DFT results

Formula & Case & Method & Remark & Ground-state IAO charge of O [e] \\
\hline
amorphous ZrO$_2$ film on amorphous Al$_2$O$_3$ & O atom (bonded to 3 Zr at 2.12 to 2.25 Å; 2.8 Å from the defect's centre; 4.2 Å into the amorphous ZrO2 from the interface) at an O vacancy (charge 0; 5.5 Å into the amorphous ZrO2 from the interface) in a stack & HSE06 & one small model of the interface & -0.87 \\
amorphous Al$_2$O$_3$ film on amorphous In$_3$GaZn$_2$O$_8$ & O atom (bonded to 1 N at 1.39 Å and 2 Ga at 1.92 to 2.02 Å; bonded to the added N; 1.9 Å into the amorphous In3GaZn2O8 from the interface) at an O vacancy with added NH (charge +6; 0.6 Å into the amorphous In3GaZn2O8 from the interface) in a stack & HSE06 & one small model of the interface; includes a wider rearrangement of the stack; an unsure alignment; atoms move off their sites; the passivant doesn't stay bonded at the defect & -0.44 \\
SiO$_2$/4H-SiC(1$\bar{1}$00) & O atom (bonded to 1 C at 1.34 Å and 1 Si at 1.64 Å with an angle of 139°; bonded to the added C; 1.3 Å into the amorphous SiO2 from the interface) at interstitial C (charge -1; spin moment 1 μB; 1.2 Å into the amorphous SiO2 from the interface) in a stack & HSE06 & one small model of the interface & -0.58 \\
simulation model 2 of a non-crystalline SiO$_2$ layer over non-crystalline InGaZnO$_4$ & O atom (bonded to 2 Ga at 1.88 to 1.94 Å and 1 Zn at 1.93 Å; 2.9 Å from the defect's centre; 3.5 Å into the amorphous InGaZnO4 from the interface) at an O vacancy with added 2 Cl (charge 0; 1.9 Å into the amorphous InGaZnO4 from the interface) in a stack & HSE06 & one small model of the interface; includes a wider rearrangement of the stack & -0.94 \\
film of SiO$_2$ on (110) Si$_{0.75}$Ge$_{0.25}$ fully strained to Si & O atom (bonded to 2 Si at 1.59 to 1.72 Å with an angle of 133°; 2.3 Å from the defect's centre; 1.2 Å into the amorphous SiO2 from the interface) at interstitial H (charge -1; 0.1 Å into the Si0.75Ge0.25 from the interface) in a stack & HSE06 & one small model of the interface & -0.95 \\
amorphous SiO$_2$ with a monoclinic HfO$_2$(001) overlayer & O atom (bonded to 2 Si at 1.70 to 1.71 Å and 1 Hf at 2.43 Å; 1.6 Å from the defect's centre; 0.5 Å into the amorphous SiO2 from the interface) at an O vacancy (charge +2; 0.6 Å into the amorphous SiO2 from the interface) in a stack & HSE06 & one small model of the interface; atoms move off their sites & -0.88 \\
amorphous ZrO$_2$ film on amorphous SiO$_2$ & O atom (bonded to 1 H at 0.97 Å and 3 Zr at 2.16 to 2.37 Å; bonded to the added H; 4.5 Å into the amorphous ZrO2 from the interface) at interstitial H (charge +1; 4.6 Å into the amorphous ZrO2 from the interface) in a stack & HSE06 & one small model of the interface & -0.75 \\
amorphous Al$_2$O$_3$ with an orthorhombic Hf$_{0.5}$Zr$_{0.5}$O$_2$(100) overlayer & added O atom (bonded to 1 O at 1.22 Å and 1 Al at 2.24 Å with an angle of 116°; 0.6 Å into the amorphous Al2O3 from the interface) at interstitial O (charge +2; spin moment 2 μB; 0.6 Å into the amorphous Al2O3 from the interface) in a stack & HSE06 & one small model of the interface; the alloy is an ordered stand-in; a lower structure may be missing & 0.14 \\